r²SCAN predicts that Al at infinite dilution in TaRu$_3$ [P-6m2] (remark: it replaces Ta) has a ΔH$_{soln}$ (at solute saturation) of 0.20 eV and a volume difference relative to the pure host of -3.8 Å³ per solute atom.

r²SCAN predicts that As at infinite dilution in Ir$_2$Si [Pnma] (remark: it replaces Si) has a ΔH$_{soln}$ (at solute saturation) of 1.16 eV and a volume difference relative to the pure host of 3.2 Å³ per solute atom.

r²SCAN gives a dilute In solute in NbAs [I41md] (remark: it replaces As) a ΔH$_{soln}$ (at solute saturation) of 2.13 eV and a volume difference relative to the pure host of 7.8 Å³ per solute atom.

r²SCAN gives a dilute Ga solute in TiW3 [Fm-3m] (remark: it replaces W) a ΔH$_{soln}$ (at solute saturation) of 1.00 eV and a volume difference relative to the pure host of -0.5 Å³ per solute atom.

r²SCAN gives Ti at infinite dilution in WC-type MoP (remark: it replaces Mo) a ΔH$_{soln}$ (at solute saturation) of 0.24 eV and a volume difference relative to the pure host of 1.3 Å³ per solute atom.

r²SCAN gives Mn at infinite dilution in Ti$_3$Al [Pmmn] (remark: it replaces Ti) a ΔH$_{soln}$ (at solute saturation) of 0.48 eV, a volume difference relative to the pure host of -3.6 Å³ per solute atom and an impurity magnetic moment of 3.5 Bohr magnetons.

r²SCAN predicts that Si at infinite dilution in Nb$_3$Cr$_3$N [Fd-3m] (remark: it replaces Cr) has a ΔH$_{soln}$ (at solute saturation) of -0.19 eV and a volume difference relative to the pure host of -2.0 Å³ per solute atom.

r²SCAN predicts that Al at infinite dilution in Y$_8$CoIn$_3$ [P6$_3$mc] (remark: it replaces In) has a ΔH$_{soln}$ (at solute saturation) of 0.02 eV and a volume difference relative to the pure host of -5.0 Å³ per solute atom.